DFT results

According to r2SCAN, an O atom (bonded to 2 In and 2 Zn; to 2 In and 1 Zn without the defect; 2.61 Å from the defect) at an O vacancy (charge 0; the missing O was bonded to 2 In and 2 Zn; nearest metals Zn at 1.5 Å, In at 1.9 Å, In at 2.3 Å, Zn at 2.3 Å and Zn at 3.5 Å) in a-In–Ga–Zn–O with cation ratio In:Ga:Zn = 3:1:1 (remark: such values missed their lab check; a learned potential made the glass; it may ionize in a larger cell) has a ¹⁷O C_Q of 3.36 MHz and a quadrupolar asymmetry parameter η_Q of 0.71.